{"compound": "NiTl2H4", "space_group": "I4/mmm, tetragonal", "method": "DFT-r2SCAN", "volume [Å³/atom]": 14.3}